Within MACE-MPA-0 (machine-learned potential), ordered Ba0.5Sr0.5O [P4/mmm] (remark: doubtful: the cell and its end members may not have kept one structure) is found to have an energy of mixing from BaO and SrO in the Fm-3m structure of 49.95 meV/atom.